First-principles data

1. C1 Nb2 S1 Te1 in P3m1, no. 156, ultrathin sheet, thickness 1 layer: SevenNet-l3i5+D3(BJ) (machine-learned potential) formation energy -0.67 eV per atom
2. H3 K1 O2 in P2_1/c, no. 14, neutral H monovacancy (V(H)) (site 1 of 3), supercell of 24 atoms: r²SCAN (remark: doubtful) computed width of the largest electronic gap close to E_F 3.110 eV
3. As1 Cu3 Se4 in Pmn2_1, no. 31: r²SCAN density of states within about 0.4 eV of the Fermi energy 0.299 states/eV per atom
4. Ag1 F6 K1 Si1 in P312, no. 149, Ca substitutional on Ag (Ca(Ag)), substituted fraction x = 1/6: DFT-LDA computed width of the largest electronic gap close to E_F 2.815 eV, computed gap between the highest occupied and lowest unoccupied levels 0.000 eV
5. Mg2 Pt1 Sn1(110) surface in P4/mmm, no. 123, 8.9 Å thin film: GGA-PBEsol surface energy σ 0.93 J/m^2
6. Cu6 Pt1 Zn1 in P4/mmm, no. 123, neutral Cu monovacancy (V(Cu)) (site 1 of 2), supercell size: 32 atoms, reference: pure elements: PET-MAD-S 1.6 (machine-learned potential) formation energy 1.08 eV
7. Al3 Co1 Ni1 Rh1 in P3m1, no. 156, In substitutional on Al (In(Al)) (next to 6 Al, 3 Co, 2 Ni and 3 Rh), 16.7% In-doped: GGA-PBEsol (remark: doubtful) net magnetic moment of the simulation cell (spin only) 1.182 μ_B
8. Ni1 Si4 Zr4 in C2/m, no. 12: r2SCAN+SOC (remark: doubtful: the average over energy may be far from the value at the Fermi level itself, and can even change the other way) density of states within about 0.4 eV of the Fermi energy 0.447 states/eV per atom
9. S1 Se2 Te1 Zn4 in Amm2, no. 38, neutral Zn monovacancy (V(Zn)) (next to 2 Se and 2 Te), supercell of 32 atoms: r²SCAN computed width of the largest electronic gap close to E_F 1.044 eV, computed gap between the highest occupied and lowest unoccupied levels 0.000 eV
10. As1 Bi1 Te2 Y4 in P2/m, no. 10, neutral As monovacancy (V(As)), supercell of 32 atoms: r²SCAN average outward displacement of the defect's nearest neighbors 0.131 angstrom, maximum change in position of a host atom 0.164 angstrom
11. Bi1 Cs3 Se8 Y3 Zn3 in Cm, no. 8, pair arrangement: intermediate: r²SCAN (remark: doubtful) pair interaction energy (negative = attractive) -0.272 eV
12. Hf3 N1(11-20) surface in P6_322, no. 182, 11.0 Å thin film: r²SCAN WF 3.40 eV
13. Al8 Cr4 La1 in C2/m, no. 12: mBEEF density of states within about 0.4 eV of the Fermi energy 0.575 states/eV per atom, spin polarisation in the vicinity of the Fermi level -8.91 %, maximum site-projected spin moment 1.309 μ_B
14. In2SnBr2I2 in C2/m: HSE computed band gap 2.01 eV
15. S1 Te2 Zn3(010) surface in Imm2, no. 44, 12.4 Å thin film: HSE VBM depth below vacuum 5.73 eV
16. Al1 Cu2 In1 S2 Se2 in C2, no. 5, neutral Al monovacancy (V(Al)), supercell of 32 atoms: rMS-RPBEl (remark: doubtful: the moment doesn't fit the electron count, so bands are partly filled on this k-mesh) computed width of the largest electronic gap close to E_F 0.849 eV, computed gap between the highest occupied and lowest unoccupied levels 0.000 eV
17. Fe2 Sb3(10-11) surface in R-3c, no. 167, 10.4 Å thin film: GGA-PBEsol WF 4.53 eV
18. La4 O12 Ti3 in R-3, no. 148, S substitutional on O (S(O)) (4-fold site), substituted fraction x = 1/24: GGA-PBEsol substitution energy 3.63 eV
19. Cu1 Ir1(001) surface in P4/nmm, no. 129, 14.0 Å thin film: GGA-PBEsol computed band gap 0.00 eV
20. Br2 Cl3 Tl5(010) surface in C2/m, no. 12, 4.4 Å thin film: r²SCAN conduction band minimum below the vacuum level 1.84 eV
21. Mo1 Ta1 W2 in F-43m, no. 216, neutral Mo-on-W antisite defect (Mo(W)) (next to 4 Mo and 4 W), supercell of 32 atoms: r2SCAN+D3(BJ)+SOC density of states within about 0.4 eV of the Fermi energy 0.422 states/eV per atom
22. Al1 Ir1 Mo1(001) surface in Imma, no. 74, 11.2 Å thin film: GAM WF 4.89 eV
23. P1 S1 Zr1 in P4/nmm, no. 129: r2SCAN+SOC density of states within about 0.2 eV of the Fermi energy 0.300 states/eV per atom
24. thortveitite-type indium disilicate, Fe substitutional on Si (Fe(Si)), substituted fraction x = 1/8: HSE substitution energy 6.28 eV
25. Na2 O3 Ti1(001) surface in C2/c, no. 15, 5.0 Å thin film: HSE mean nearest-neighbor separation 1.933 angstrom, distance between the top and bottom atomic planes of the slab 4.578 angstrom, minimum nearest-neighbour distance 1.741 angstrom
26. P2 Rh2 Sr1 in P3_221, no. 154, neutral Rh self-interstitial (Rh(i)), supercell size: 30 atoms, reference: pure elements: HSE (remark: doubtful: it includes the strain energy of another functional's geometry) formation energy 0.93 eV
27. Au3 Ga1 Sr1 in P4/nmm, no. 129: GGA-PBEsol spectral reflectance at 589 nm 66.80 %, refractive index at 589 nm 1.826, 589 nm extinction coefficient 3.743, 193 nm extinction coefficient 1.468
28. Ge6 Mo1 V2 in C222, no. 21: GGA-PBEsol density of states within about 0.2 eV of the Fermi energy 0.529 states/eV per atom, G_VRH 117.5 GPa, Young's modulus (Voigt–Reuss–Hill average) 283.1 GPa, Poisson's ratio (Hill) 0.205, longitudinal sound velocity v_l (polycrystalline) 6.254 km s⁻¹, v_t (polycrystal) 3.810 km s⁻¹
29. Cu1 Ga1 Zr1(110) surface in F-43m, no. 216, 6.3 Å thin film: r²SCAN WF 4.08 eV
30. iridium monoboride (IrB) in P4/nmm, no. 129, (100) surface plane, 17.1 Å thin film: HSE WF 5.00 eV
31. MgSi2O5 in Cmcm, (001) surface, 14.4 Å film: rigid-ion Morse (force field) surface energy σ 1.08 J/m^2
32. Se4 Si1 Y5(100) surface in I4/m, no. 87, 13.6 Å thin film: DFT-LDA WF 2.70 eV